Simulation summary

- α-cristobalite SiO2(101) surface with 4.9 single silanol groups per nm², C atom (in C8H21HfN2O; bonded to 3 H and C; one of 4 alike) of the adsorbed product of the step O-Hf(NEt2)3* + H2O → O-Hf(NEt2)2(OH)* + HNEt2 (earlier: Hf(NEt2)4 binds at O-H and loses NEt2 as HNEt2), surface coverage 0.61 nm⁻²: r2SCAN ΔSCF on r2SCAN+rVV10 geometries (remark: not checked against measurements; the product may have lower forms) core-level C 1s binding-energy shift (relative to C bonded to 3 H and C in gaseous Hf(NEt2)4) -0.03 eV, initial-state part of the C 1s shift (relative to C bonded to 3 H and C in gaseous Hf(NEt2)4) 0.29 eV, final-state (screening) part of the C 1s shift (relative to C bonded to 3 H and C in gaseous Hf(NEt2)4) -0.32 eV
- hydroxylated monoclinic HfO2(-111), with 2.3 terminal OH and 2.3 bridging OH per nm², C atom (bonded to 3 H and C) of intact adsorbed MeCHO, coverage 0.76 per nm²: PBEsol ΔSCF on r2SCAN+rVV10 geometries (remark: not checked against measurements; a bond of the surface opens) core-level C 1s binding-energy shift (relative to C bonded to 3 H and C in gaseous MeCHO) -1.90 eV
- clean Ru(0001), C atom (in C10H10ClHf; bonded to H, 2 C and Hf; one of 8 alike) of reacted HfCp2Cl2 (split into C10H10ClHf (on Ru) and Cl (on Ru)), surface coverage 0.99 nm⁻²: r2SCAN ΔSCF on r2SCAN+rVV10 geometries (remark: not checked against measurements; other products may be lower; a charge-transfer final state, so the main line may lie higher) core-level C 1s binding-energy shift (relative to C bonded to H, 2 C and Hf in gaseous HfCp2Cl2, after adding the adsorbate-free surface's work function) -0.82 eV, final-state (screening) part of the C 1s shift (relative to C bonded to H, 2 C and Hf in gaseous HfCp2Cl2, after adding the adsorbate-free surface's work function) -2.02 eV